DFT results

InGaZnO4 (amorphous, quench rate = 3 K/ps), O atom (of a hydroxyl; neighbours Ga at 1.98 Å (which has 5 O), Ga at 2.04 Å (5 O), Zn at 2.40 Å (5 O); H at 0.963 Å; 0.96 Å from the defect) at interstitial H (charge -1; as a hydroxyl; nearest metals Ga at 2.6 Å, Ga at 2.6 Å, Zn at 3.1 Å, Zn at 3.1 Å and Zn at 3.2 Å)
functional: HSE06 ΔSCF on r2SCAN geometries
remark: a learned potential made the glass; metals trap two of the electrons, and in HSE06 such forms are almost never as stable as charge +1; includes a lasting rearrangement of the glass; without the cell's charged background, about 0.2 eV higher per unit of positive charge
O 1s core-level shift (CLS) from the mean O binding energy in the pristine film: 1.61 eV

Si(111), with one H on each top Si atom, after replacing 2.6 H per nm² by Cl, removal of one surface atom as SiCl(g), 1.15 nm² cell
functional: rev-vdW-DF2//r2SCAN+rVV10
remark: not checked against measurements; an upper bound
E_removal (easiest site found, any ligands from the surface): 5.80 eV

amorphous SiO2 with 4.1 OH per nm², reaction MoF6 → MoF5* + F* at a full inhibitor layer of acetic acid (bound by AcOH + OH* → C2H3O2* + H2O; 3.4 per nm²), less one molecule per cell,, 1.45 nm² cell, gas at 10 Pa
functional: transition-state theory on optB88-vdW//r2SCAN+rVV10
remark: not checked against measurements; an unconfirmed saddle; one patch of a glass that a learned potential made; the slab has a lower form; with estimated vibrations
log10(k/s⁻¹) from the adsorbed state at 400 °C: 4.0

gaseous WOF4(AsH3), name: (arsine)tetrafluorooxotungsten
functional: ωB97X-D3(BJ)
W Hirshfeld charge: 0.86 e
O Hirshfeld charge: -0.27 e
Hirshfeld net atomic charge on each fluorine: -0.20 e
Hirshfeld charge on the arsine ligand: 0.22 e

unsupported 10-cation-layer HfO2 (111) slab cleaved from the monoclinic P21/c phase, clean slab
functional: r2SCAN+rVV10
remark: not checked against measurements
surface stress σs parallel to the 7.26 Å side of the cell (+ tensile, − compressive): 4.85 N/m
in-plane surface stress normal to the 7.26 Å lattice vector (positive = tensile): 2.11 N/m
shear surface stress abs(f12) (axis 1 along the 7.26 Å lattice vector): 1.43 N/m

gas-phase dissociative ionization e⁻ + HfEtCl → HfCl + C2H5⁺ + 2 e⁻
functional: ωB97M-V//ωB97X-D3(BJ)
remark: not checked against measurements; the spin-orbit correction may lower a closed shell slightly too much
thermochemical threshold at 0 K: 10.90 eV

splitting of chemisorbed Al(C2H5)I2 into adsorbed Al(C2H5)I and an iodine adatom on Al-terminated Al3Ti(110)
functional: harmonic transition-state theory on RPBE//rev-vdW-DF2
log10 of the forward rate coefficient in s⁻¹ at 200 °C: 12.4
log10 of the forward rate coefficient in s⁻¹ at 300 °C: 12.4
log10 of the forward rate coefficient in s⁻¹ at 400 °C: 12.4
log10 of the reverse rate coefficient in s⁻¹ per surface site at 300 °C, for unit coverages of the reacting species: 11.0
log₁₀ of the surface reaction probability per collision from the gas phase at 300 °C: 0.0

amorphous In-Ga-Zn-O (In:Ga:Zn = 4:1:1), In atom (neighbours O at 2.11, 2.13, 2.15, 2.18 and 2.19 Å; nearest metal In at 3.01 Å; 2.7 Å from the defect) at an O vacancy (charge +1; the missing O was bonded to 3 In; nearest metals In at 1.8 Å, In at 2.3 Å, In at 2.7 Å, In at 3.8 Å and In at 3.9 Å)
functional: LAK on r2SCAN geometries
remark: not checked against measurements; a learned potential made the glass; it may ionize in a larger cell; the isotropic part lacks core polarization; this form is never the stable one in HSE06
¹¹⁵In isotropic hyperfine coupling constant: 151 MHz
¹¹⁵In hyperfine coupling tensor principal component (smallest in magnitude): 144 MHz
principal value of A(¹¹⁵In) with the second-largest magnitude: 144 MHz
largest-magnitude principal value of the ¹¹⁵In hyperfine tensor: 166 MHz

reaction RuCp2(g) + 10 NH3(g) → Ru(s) + 10 HCN(g) + 15 H2(g)
functional: rev-vdW-DF2
remark: this method missed its lab check, putting depositions too far uphill
ΔE_elec of reaction: 20.14 eV
ΔrG at 200 °C, pi = 1 bar for every gas: 7.54 eV
ΔrG at 300 °C, pi = 1 bar for every gas: 5.63 eV
ΔrG at 400 °C, pi = 1 bar for every gas: 3.69 eV

amorphous In-Ga-Zn oxide (In:Ga:Zn = 2:1:2), O atom (bonded to 2 In and 1 Zn; 2.79 Å from the defect) at an O vacancy holding one H (charge -1; as H on metal; the missing O was bonded to 1 In, 1 Ga and 1 Zn; nearest metals Ga at 1.9 Å, Zn at 1.9 Å, In at 2.2 Å, In at 3.5 Å and Ga at 3.5 Å)
functional: HSE06 on r2SCAN geometries
remark: such values missed their lab check; a learned potential made the glass; it may ionize in a larger cell; metals trap two of the electrons, and in HSE06 such forms are almost never as stable as charge +1
¹⁷O QCC (C_Q): 5.11 MHz